Computed values

Formula; Space group; System; Method; Remark; Result
Fe3As; Pm-3n, cubic; neutral Fe vacancy, 32 atoms per supercell; r²SCAN; -; "average nearest-neighbor outward relaxation at the defect site -0.018 Å; maximum displacement of a host atom from its unrelaxed position 0.109 Å"
MgNbGa2; P4/mmm, tetragonal; neutral Mg vacancy, 32-atom supercell, elemental reference states; HSE06; doubtful: it includes the strain energy of another functional's geometry; defect formation enthalpy ΔH_f 0.44 eV
Cd4SSe3; C2/m; (010) surface, 5.9 Å film; HSE06; -; workfunction 5.06 eV
NaFeF3 (sodium iron trifluoride); Pnma, orthorhombic; (100) slab, 8.5 Å thick; PBEsol; -; ionization potential 3.78 eV
La2FePdO6; R-3; Ni substituting for Pd, 1 in 4; r²SCAN; not the ground state; energy of substitution -1.88 eV
Mg2V2O7; C2/m; neutral O vacancy (4-fold site), 33-atom cell; r²SCAN; -; "net μ_spin per cell 2 μB; highest spin moment of any atom 0.628 μB"
CaPdPtGe2; P4/nmm, tetragonal; -; PET-MAD-S 1.6 (machine-learned potential); without LO-TO splitting; highest-frequency Γ mode without LO–TO splitting 214 cm-1
CuAgGa2Se4; I-4; -; PBE0; -; cell volume per atom 23.5 Å³/atom
LiPoO2Br; P2_1/m, monoclinic; (001) slab, 14.3 Å thick; r²SCAN+D3(BJ)-ATM; -; electron affinity (EA) 3.89 eV
LaCu4Ga6; P-6m2; -; r²SCAN-L; -; electronic density of states near the Fermi level (within about 0.4 eV) 0.324 states/eV per atom
FeB-type hafnium monosilicide; Pnma, orthorhombic; -; PBEsol; -; electronic density of states near the Fermi level (within about 0.4 eV) 0.273 states/eV per atom
Sr2IrGe; Amm2, orthorhombic; -; HSE06; -; "electronic density of states near the Fermi level (within about 0.2 eV) 0.397 states/eV per atom; ⟨v_F⟩ 5.757 10⁵ m/s"
Ba5Zn3Cd3; P-6m2, hexagonal; -; PBEsol; -; ΔH_f -0.21 eV per atom
Sn2Se3Te; Pm, monoclinic; 2D sheet, 2 monolayers; r²SCAN+D3(BJ)-ATM+SOC; doubtful; electron affinity (EA) 5.64 eV
Sc5ZrSb6; C2/m, monoclinic; -; BLYP; -; electronic density of states near the Fermi level (within about 0.4 eV) 0.339 states/eV per atom
PtCu3; Pm-3m; Lu substituting for Pt, 1 in 8; PET-OMat-S (machine-learned potential); -; energy of substitution 0.24 eV